Computed values

formula & space group & case & method & remark & result \\
\hline
ZnCN2 (zinc carbodiimide) & I-42d, #122 & - & a photodiode's simulation (drift-diffusion, with HSE06's gap and AMSET on r²SCAN's bands) & - & PD bandwidth 1.35 GHz; efficiency-bandwidth product 1.35 GHz; photodiode saturation current density 64.82 A/cm²; photodiode quantum efficiency (QE) at 193 nm 100 % \\
CdSiN2 & Pna21, #33 & - & HSE06 with spin-orbit coupling & - & valence-band-edge valley splitting calculated with HSE06 0.000 meV; HSE06 Rashba fraction of the CBM spin texture 0.00 %; HSE06 Rashba fraction of the VBM spin texture 0.00 % \\
ordered In0.25Ga0.75Sb & P-43m, #215 & - & r²SCAN+rVV10 & - & mean atomic volume 30 A^3/atom \\
HfZn2Ga & P4/mmm, #123 & - & r2SCAN & - & ρ 9.84 g/cm^3; signed distance to the hull of all other phases (positive above) -25 meV atom⁻¹; cohesive energy per atom 3.42 eV atom⁻¹; DOS at E_F 0.26 per eV per atom \\
Nb2Si(111) surface & I4/mcm, #140 & - & r2SCAN & - & electron work function 4.0 eV \\
CdBeS2 & Pna21 & - & r²SCANh & - & mean atomic volume 19 A^3/atom \\
ScTi4N6 & Cmcm & wavelength: 5000, thickness: 10 & r²SCAN, for the best-conducting or the mean polarisation & above a zero of ε1 at 1.05 eV that is too damped to count & lowest plasmon energy for the electric field along the most conductive direction or averaged over directions 12.47 eV \\
Pd3Se2 & R32, #155 & - & r2SCAN & - & avg. imaginary dielectric constant from band-to-band transitions (800–2500 nm) 38.7; average 700–1350 nm optical absorption per particle volume for a small spherical nanoparticle in water 5.1 μm² per μm³; average 400–700 nm optical absorption per particle volume for a small spherical nanoparticle in water 26.2 μm² per μm³ \\
Sc4AlN3 & P63/mmc, #194 & - & r2SCAN & - & shear modulus μ 111 GPa; elastic modulus 267 GPa \\
Er2TeO6 & P42/mnm, #136 & - & HSE06 & 4f levels left out & calculated E_gap 4.8 eV \\
Ti4CuO2 & R-3m & - & r2SCAN & - & net spin moment 0.0 μ_B/atom \\
RhBr3 (rhodium bromide) & Pnma, #62 & (010)-oriented surface & r²SCAN+U+rVV10 & - & surface energy σ 0.1 J/m^2 \\
InSn3 & I4/mmm, #139 & - & r2SCAN & - & red-green coordinate a* minus yellow-blue coordinate b* -0.5 \\
Hf4InC2 & Cmcm, #63 & - & r2SCAN & - & r2SCAN electron-phonon resistivity at 300 K in the lowest-resistivity direction 22.28 micro-ohm cm \\
CsTmHgS3 & Cmcm, #63 & - & r²SCAN+rVV10 & - & r2SCAN-BTE κ_l ∥ a at 300 K 2.02 W/mK; phonon thermal conductivity along b at 300 K from r²SCAN Boltzmann transport calculations 0.59 W/mK; lattice thermal conductivity κ_L in the c direction at 300 K from the phonon BTE with the r2SCAN functional 1.31 W/mK; phonon mean free path at 50% cumulative lattice thermal conductivity at 300 K (BTE, r2SCAN) 9.1 nm; isotopically pure average lattice thermal conductivity at 300 K (r2SCAN, BTE) 1.31 W/mK; four-phonon contribution to the total scattering rate of heat-carrying phonons at 300 K (BTE, r2SCAN) 19.2 % \\
Hf2Pt3 & I4/mmm, #139 & - & r2SCAN & - & shear modulus μ 69 GPa; elastic modulus 186 GPa \\